DFT results

## amorphous HfO2 with 6.7 OH per nm², reaction O-H* + InMe3 → O-InMe2* + CH4 (InMe3 = trimethylindium) at a full inhibitor layer of aniline (bound by aniline + OH* → C6H6N* + H2O; 4.2 per nm²), 1.19 nm² cell
r²SCAN+rVV10 results
remark: not checked against measurements; one patch of a glass that a learned potential made
apparent activation energy relative to the separated reactants: 0.71 eV
reaction barrier from the adsorbed state: 1.38 eV
shift of the transition-state energy by the inhibitor, inhibited less uninhibited surface, each at its best site: 1.54 eV
reaction energy to the adsorbed products, relative to the separated reactants: -1.06 eV
overall reaction energy, separated reactants to separated products: -1.61 eV

## pristine Co(0001), reaction Mo(PhEt)2 → C16H19Mo* + H* (by C-H scission; Mo(PhEt)2 = bis(ethylbenzene)molybdenum), A = 1.47 nm² per cell
optB88-vdW//r²SCAN+rVV10 results
remark: r2SCAN+rVV10 missed its lab check on barriers; a higher saddle may lie on the way; a lower path may exist; a structure isn't fully relaxed
apparent activation energy relative to the separated reactants: -1.15 eV

## amorphous Al₂O₃ with 7.2 OH per 100 Å² of surface, reaction O-[C4H11Si]* + MoO2Cl2 → O-MoOCl2(O[C4H11Si])* at a full inhibitor layer of butylsilane (bound by SiH3(nBu) + H* → SiC4H11* + H2; 2.7 per nm²), A = 1.11 nm² per cell
r²SCAN+rVV10 results
remark: not checked against measurements; from a constrained structure, not a true saddle; one patch of a glass that a learned potential made; the slab has a lower form
apparent activation energy relative to the separated reactants: 0.04 eV
reaction barrier from the adsorbed state: 0.79 eV

## pristine W(110), reaction Hf(NMe2)4 → Hf(NMe2)3* + NMe2* (Hf(NMe2)4 = tetrakis(dimethylamido)hafnium) at a full inhibitor layer of butanethiol (bound by BuSH → C4H9S* + ½ H2; 6.1 per nm²), A = 1.48 nm² per cell
r²SCAN+rVV10 results
remark: not checked against measurements; from a constrained structure, not a true saddle
apparent activation energy relative to the separated reactants: 8.33 eV
reaction barrier from the adsorbed state: 8.82 eV
shift of the transition-state energy by the inhibitor, inhibited less uninhibited surface, each at its best site: 11.91 eV

## pristine Ru(0001), reaction [C4H9S]* + SiH(NMe2)3 → NMe2* + [C4H9S]SiH(NMe2)2 (SiH(NMe2)3 = tris(dimethylamino)silane) at a full inhibitor layer of butanethiol (bound by BuSH → C4H9S* + ½ H2; 5.7 per nm²), less one molecule per cell,, A = 1.57 nm² per cell
optB88-vdW//r²SCAN+rVV10 results
remark: not checked against measurements; from a constrained structure, not a true saddle
apparent activation energy relative to the separated reactants: 3.94 eV
reaction barrier from the adsorbed state: 4.76 eV

## OH-terminated wz-CoO(0001), 5.7 bridge-bonded OH per nm², a model for cobalt's native oxide, reaction C2H5O* + H2 → EtOH + H* at a full inhibitor layer of ethanol (bound by EtOH + OH* → C2H5O* + H2O; 5.7 per nm²), A = 1.40 nm² per cell
optB88-vdW//r²SCAN+rVV10 results
remark: r2SCAN+rVV10 missed its lab check on layers' densities and losses; the reference surface relaxed to a lower form; this method nearly closes the oxide's gap
apparent activation energy relative to the separated reactants: 0.50 eV
reaction energy to the adsorbed products, relative to the separated reactants: 0.15 eV
overall reaction energy, separated reactants to separated products: 1.01 eV
reaction energy including product desorption, relative to the separated reactants, with the surface annealed: 0.86 eV
desorption energy E_des of the gas-phase product: 0.86 eV

## bare Mo(110), reaction Ru(cymene)(chd) → Ru(cymene)* + chd* (Ru(cymene)(chd) = (1,3-cyclohexadiene)(p-cymene)ruthenium), 1.12 nm² cell
rev-vdW-DF2//r²SCAN+rVV10 results
remark: r2SCAN+rVV10 missed its lab check on barriers; a higher saddle may lie on the way; crowded by its periodic images
apparent activation energy relative to the separated reactants: -2.89 eV

## NiSi(010) without adsorbates, in the Pnma convention that takes b as the shortest axis, reaction Ru(tmm)(CO)3 → Ru(tmm)(CO)2* + CO* (Ru(tmm)(CO)3 = tricarbonyl(trimethylenemethane)ruthenium) at a full inhibitor layer of butanethiol (bound by BuSH → C4H9S* + H*; 4.4 per nm²), less one molecule per cell,, A = 1.13 nm² per cell
r²SCAN+rVV10 results
remark: not checked against measurements; the reference layer relaxed to a lower form; the slab has a lower form
apparent activation energy relative to the separated reactants: 1.90 eV
reaction barrier from the adsorbed state: 2.23 eV
shift of the transition-state energy by the inhibitor, inhibited less uninhibited surface, each at its best site: 3.38 eV
reaction energy to the adsorbed products, relative to the separated reactants: 0.40 eV

## TiN(100) (clean surface), reaction TiI4 → TiI3* + I* at a full inhibitor layer of butanethiol (bound by BuSH → C4H9S* + ½ H2; 5.6 per nm²), A = 1.78 nm² per cell
r²SCAN+rVV10 results
remark: not checked against measurements; from a constrained structure, not a true saddle; its electronic state is in doubt; the inhibitors move aside, over an unknown barrier; the reference layer relaxed to a lower form
apparent activation energy relative to the separated reactants: 2.92 eV
reaction barrier from the adsorbed state: 3.38 eV
shift of the transition-state energy by the inhibitor, inhibited less uninhibited surface, each at its best site: 6.66 eV

## amorphous SiO₂ with 4.1 OH per 100 Å² of surface, reaction O-H* + ZrCp(NMe2)3 → O-Zr(C5H5)(NMe2)2* + HNMe2 (ZrCp(NMe2)3 = (cyclopentadienyl)tris(dimethylamido)zirconium) at a full inhibitor layer of (dimethylamino)trimethylsilane (bound by SiMe3(NMe2) + H* → SiC3H9* + C2H7N; 2.8 per nm²), less one molecule per cell,, A = 1.45 nm² per cell
HSE06-D3(BJ)//r²SCAN+rVV10 results
remark: not checked against measurements; an unconfirmed saddle; one patch of a glass that a learned potential made; the slab has a lower form
apparent activation energy relative to the separated reactants: -0.60 eV
reaction barrier from the adsorbed state: 0.25 eV

## pristine Cu(111), reaction [C5H7O2]* + HfCp(OMe)3 → OMe* + [C5H7O2]Hf(C5H5)(OMe)2* (HfCp(OMe)3 = (cyclopentadienyl)trimethoxohafnium) at a full inhibitor layer of acetylacetone (enol) (bound by Hacac → C5H7O2* + ½ H2; 2.7 per nm²), A = 1.48 nm² per cell
r²SCAN+rVV10 results
remark: not checked against measurements; a higher saddle may lie on the way; an unconfirmed saddle
apparent activation energy relative to the separated reactants: 0.27 eV
reaction barrier from the adsorbed state: 0.91 eV

## bare TaN(100) (cubic, distorted), reaction HfCp(NMe2)3 → C11H22HfN3* + H* (by C-H scission, on the surface's metal atoms; HfCp(NMe2)3 = (cyclopentadienyl)tris(dimethylamido)hafnium), A = 1.54 nm² per cell
optB88-vdW//r²SCAN+rVV10 results
remark: r2SCAN+rVV10 missed its lab check on barriers; a structure isn't fully relaxed; its electronic state is in doubt; the ideal slab's distortion is peculiar to this cell
apparent activation energy relative to the separated reactants: -2.11 eV

## hydroxylated rutile SnO₂(110) surface, terminal OH density 4.7 nm⁻² and bridging OH density 4.7 nm⁻², reaction O-H* + MoF6 → O-MoF5* + HF, A = 1.29 nm² per cell
ωB97M-V//r²SCAN+rVV10 results
remark: r2SCAN+rVV10 missed its lab check on barriers; a lower path may exist; a proton moves first, over the path's highest saddle; other bonds change too; sensitive to the slab's thickness
transition-state energy (relative to the separated reactants, after a proton's move): -0.96 eV

## bare Ir(111), reaction Hf(NMe2)4 → C8H23HfN4* + H* (by C-H scission; Hf(NMe2)4 = tetrakis(dimethylamido)hafnium) at a full inhibitor layer of (dimethylamino)trimethylsilane (bound by SiMe3(NMe2) → SiC5H14N* + ½ H2; 1.9 per nm²), 1.59 nm² cell
optB88-vdW//r²SCAN+rVV10 results
remark: not checked against measurements
apparent activation energy relative to the separated reactants: 0.30 eV
reaction barrier from the adsorbed state: 1.33 eV
shift of the transition-state energy by the inhibitor, inhibited less uninhibited surface, each at its best site: 2.80 eV
reaction energy to the adsorbed products, relative to the separated reactants: -0.14 eV

## Si₀.₅Ge₀.₅(100) whose mixed Si-Ge dimers bear OH on Si and H on Ge, on alternating sides of the row, reaction Ge-H* + MoCl5 → Ge-MoCl4* + HCl at a full inhibitor layer of (dimethylamino)trimethylsilane (bound by SiMe3(NMe2) + H* → SiC3H9* + C2H7N; 3.3 per nm²), less one molecule per cell,, A = 1.22 nm² per cell
optB88-vdW//r²SCAN+rVV10 results
remark: not checked against measurements; an electron may have moved between the precursor and the surface; from a constrained structure, not a true saddle; one random arrangement of the alloy
apparent activation energy relative to the separated reactants: 0.58 eV
reaction barrier from the adsorbed state: 1.89 eV
shift of the transition-state energy by the inhibitor, inhibited less uninhibited surface, each at its best site: 1.37 eV

## Si(100)-2×1 fully covered by H–Si–Si–NH₂ dimers with the same orientation along the row, reaction N-H* + MoO2Cl2 → N-MoO2Cl* + HCl at a full inhibitor layer of butanethiol (bound by BuSH + NH2* → C4H9S* + NH3; 3.4 per nm²), less one molecule per cell,, A = 1.18 nm² per cell
rev-vdW-DF2//r²SCAN+rVV10 results
remark: not checked against measurements; an unconfirmed saddle
apparent activation energy relative to the separated reactants: 0.19 eV
reaction barrier from the adsorbed state: 1.25 eV
shift of the transition-state energy by the inhibitor, inhibited less uninhibited surface, each at its best site: 0.79 eV

## hydroxylated h-La₂O₃(0001) with 10.0 OH nm⁻², reaction O-H* + Ru(EtCp)2 → O-Ru(EtCp)* + EtCpH (Ru(EtCp)2 = bis(ethylcyclopentadienyl)ruthenium) at a full inhibitor layer of butanethiol (bound by BuSH + OH* → C4H9S* + H2O; 5.8 per nm²), A = 1.20 nm² per cell
r²SCAN+rVV10 results
remark: not checked against measurements; from a constrained structure, not a true saddle; the slab has a lower form; the surface has many forms, and lower ones may exist
apparent activation energy relative to the separated reactants: 12.04 eV
shift of the transition-state energy by the inhibitor, inhibited less uninhibited surface, each at its best site: 10.75 eV

## a-Ta₂O₅ at 4.7 OH nm⁻² with surface-bound O-Mo(PhEt)(PhEt·H)* from the bis(ethylbenzene)molybdenum + O-H* step that moves H onto a PhEt ring, reaction Mo(PhEt)(PhEt·H)* + H2 → MoH(PhEt)(PhEt·H)* + H* (with that H on an atom that held the fragment), A = 1.27 nm² per cell
optB88-vdW//r²SCAN+rVV10 results
remark: not checked against measurements; a higher saddle may lie on the way; a lower path may exist; one patch of a glass that a learned potential made; the precursor's own reaction is doubtful; the reference surface isn't in its lowest form; the slab has a lower form; the surface rearranged as it relaxed
apparent activation energy relative to the separated reactants: 1.24 eV

## pristine Pt(111), reaction Hf(NMe2)4 → Hf(NMe2)3* + NMe2* (Hf(NMe2)4 = tetrakis(dimethylamido)hafnium) at a full inhibitor layer of butanal (bound by butanal → C4H7O* + ½ H2; 5.4 per nm²), less one molecule per cell,, A = 1.67 nm² per cell
rev-vdW-DF2//r²SCAN+rVV10 results
remark: not checked against measurements; from a constrained structure, not a true saddle; the reference layer relaxed to a lower form
apparent activation energy relative to the separated reactants: 2.15 eV
reaction barrier from the adsorbed state: 2.69 eV
shift of the transition-state energy by the inhibitor, inhibited less uninhibited surface, each at its best site: 4.71 eV

## clean (111) face of CoSi₂ exposing a Si-Co-Si triple layer, reaction [C6H5N]H* + Hf(NMe2)4 → [C6H5N]Hf(NMe2)3* + HNMe2 (Hf(NMe2)4 = tetrakis(dimethylamido)hafnium) at a full inhibitor layer of aniline (bound by aniline → C6H6N* + H*; 3.6 per nm²), less one molecule per cell,, A = 1.10 nm² per cell
r²SCAN+rVV10 results
remark: not checked against measurements; an unconfirmed saddle; the true top may be higher
apparent activation energy relative to the separated reactants: -0.45 eV
reaction barrier from the adsorbed state: 0.51 eV

## a-Si₃N₄ with 4.3 NH₂/nm² and 4.3 NH/nm², reaction N-H* + Ru(EtCp)2 → N-Ru(EtCp)* + EtCpH (Ru(EtCp)2 = bis(ethylcyclopentadienyl)ruthenium) at a full inhibitor layer of 1,2-ethanedithiol (bound by ethanedithiol + NH2* → C2H5S2* + NH3; 3.4 per nm²), A = 1.16 nm² per cell
r²SCAN+rVV10 results
remark: not checked against measurements; an unconfirmed saddle; its edge-sharing tetrahedra may be unusually reactive; one patch of a glass that a learned potential made; the reference layer relaxed to a lower form; the slab has a lower form
apparent activation energy relative to the separated reactants: 2.71 eV
shift of the transition-state energy by the inhibitor, inhibited less uninhibited surface, each at its best site: 1.10 eV

## Ge(100)-(2×1):H with one H per dimer atom, reaction Ge-H* + MoF6 → Ge-MoF5* + HF, A = 1.28 nm² per cell
HSE06-D3(BJ)//r²SCAN+rVV10 results
remark: r2SCAN+rVV10 missed its lab check on barriers; the path was followed in a higher electronic state
apparent activation energy relative to the separated reactants: 0.79 eV

## model native oxide of Mo: a-MoO₃, 4.1 OH nm⁻², reaction O-H* + RuCp2 → O-Ru(C5H5)* + CpH (RuCp2 = bis(cyclopentadienyl)ruthenium), A = 1.46 nm² per cell
HSE06-D3(BJ)//r²SCAN+rVV10 results
remark: r2SCAN+rVV10 missed its lab check on barriers; from a constrained structure, not a true saddle; its electronic state is in doubt; one patch of a glass that a learned potential made
apparent activation energy relative to the separated reactants: 1.69 eV

## disordered RuO₂ adlayer on Ru(0001) with surface OH coverage of 3.8 per nm² (model of native RuOx on Ru), reaction [C6H6N]* + MoCl5 → Cl* + [C6H6N]MoCl4 at a full inhibitor layer of aniline (bound by aniline + OH* → C6H6N* + H2O; 3.8 per nm²), A = 1.57 nm² per cell
r²SCAN+rVV10 results
remark: not checked against measurements; a structure isn't fully relaxed; from a constrained structure, not a true saddle; one patch of a glass that a learned potential made
apparent activation energy relative to the separated reactants: 0.01 eV